According to r2SCAN, orthorhombic Sn₂RhNi (Pnnm) has a bulk modulus of 136 GPa. At the r2SCAN level, monoclinic Mg₃LaGe₂ (C2/m) shows an interband ε2 (3 eV) of 20 and an interband ε2 (5 eV) of 6.6. According to r2SCAN, Sc4CoGa (C2/c) has a volume of 20.4 Å³ per atom. According to r2SCAN, tetragonal MnSrPF (P4/nmm) has a mean electron effective mass of 2.90 electron masses. At the r2SCAN level, monoclinic V₂NaSbO₈ (C2/m) shows an energy above hull of 0.0 meV/atom, a cohesive energy of 5.19 eV/atom, a density of 3.70 g/cm³ and a formation energy with spin-orbit coupling of -2.215 eV/atom. According to r2SCAN, orthorhombic Pt₃Ni₂Fe (Cmmm) has a magnetisation of 0.91 T and a spin polarisation at Fermi level of -57 %. According to r2SCAN+rVV10, monoclinic NaIBr₄ (C2/c) has an electrons per atom (filled shells, I 5p) of 4.2, an electrons per atom (filled shells, Br 4p) of 5.4 and a band centre from the valence band top (filled shells, Br 4p) of -1.50 eV. At the r2SCAN level, monoclinic Ga₂Pd₃Mg₂ (C2/m) shows a unscreened plasma energy of free electrons of 5.96 eV, a least unscreened plasma energy over polarisations of 5.30 eV, a lowest plasmon of 13.01 eV, a plasmonic quality −ε1/ε2 at 633 nm of 0.67, a sunlight absorbed by an opaque piece of 34 % and a daylight through a 10 nm film of 34 %. According to r2SCAN+rVV10, monoclinic bismuth pentafluoride (C2/c) has an electrons per atom (filled shells, Bi 6s) of 0.9, a band centre from the valence band top (filled shells, Bi 6s) of -7.78 eV, an electrons per atom (filled shells, Bi 6p) of 0.8, a band centre from the valence band top (filled shells, Bi 6p) of -3.18 eV, an electrons per atom (filled shells, F 2p) of 5.5 and a band centre from the valence band top (filled shells, F 2p) of -1.33 eV. According to r2SCAN+rVV10, tetragonal Bi₂Au₄Ba (I4/mmm) has a mean interband ε2 from 800 to 2500 nm of 33. At the r2SCAN shifted to the HSE06 gap level, monoclinic SmLaNa₂S₄ (P2/m) shows a refractive index at 589 nm (perpendicular to the bc plane) of 2.24, a refractive index at 589 nm (along b) of 2.39 and a refractive index at 589 nm (along c) of 2.39. At the r2SCAN level, tetragonal Pd₂MgSc₃ (P4/mmm) shows a formation energy of -0.61 eV per atom. At the r2SCAN level, tetragonal Rh₃CoFe₄ (P4/mmm) shows a field gradient Vzz (Co) of -1.30 ×10²¹ V/m², a field gradient's asymmetry (Co) of 0.00, a quadrupole coupling size (Co) of 13.2 MHz and a highest NQR line (Co) of 2.84 MHz. According to r2SCAN, monoclinic Ta₂Zn₂CuO₈ (C2/c) has an energy above hull of 43 meV/atom, a cohesive energy of 5.76 eV/atom, a density of 7.82 g/cm³ and a formation energy with spin-orbit coupling of -2.260 eV/atom. According to r2SCAN, La3SiO2N3 (Fmm2) has a volume of 14.3 Å³ per atom. At the r2SCAN+rVV10 level, monoclinic Au₃Cs₆Br₂Cl (C2/m) shows a field gradient Vzz (Br) of -0.179 ×10²¹ V/m², a field gradient's asymmetry (Br) of 0.01, a quadrupole coupling size (Br) of 1.34 MHz, a highest NQR line (Br) of 0.668 MHz, a field gradient Vzz (Cl) of 0.128 ×10²¹ V/m² and a field gradient's asymmetry (Cl) of 0.13. At the r2SCAN level, tetragonal PtCs₄S (P4/mmm) shows a bulk over shear modulus of 2.65, a longitudinal sound speed of 2.18 km/s, a transverse sound speed of 1.09 km/s, a mean sound speed of 1.22 km/s, a Debye temperature of 102 K and a minimum lattice thermal conductivity of 0.19 W/(m K). According to r2SCAN, Ti2NbV (F-43m) has a reflectance (450 nm) of 49 %, a reflectance (550 nm) of 47 %, a reflectance (633 nm) of 49 % and a reflectance (650 nm) of 50 %. At the r2SCAN level, Sr2Pd3CuGe4 (P-4m2) shows a wavelength (dip in reflectance) of 490 nm and a reflectance (dip in reflectance) of 34 %. According to r2SCAN+rVV10, BaZrS3 (C2/m) has a hole mass (along b) of 0.29 m_e, a hole mass (at 13° from a) of 1.8 m_e and a hole mass (at 13° from the normal to the ab plane) of 6.9 m_e. At the r2SCAN level, monoclinic Au₂Ho₇Te₂ (C2/m) shows a reflectance (450 nm) of 35 %, a reflectance (550 nm) of 44 %, a reflectance (633 nm) of 50 % and a reflectance (650 nm) of 50 %. At the r2SCAN level, orthorhombic AlInSr (Ima2) shows a permittivity at 633 nm (ε1) of 7.2 and a permittivity at 633 nm (ε2) of 30. According to r2SCAN, tetragonal RuBa₂N₂ (I4/mmm) has a hydrostatic bulk modulus of 60.9 GPa. According to r2SCAN, trigonal Pa₂CmO₆ (P3̄m1) has a net moment of 1 μB per formula unit, a magnetisation of 0.095 T and a spin polarisation at Fermi level of 100 %.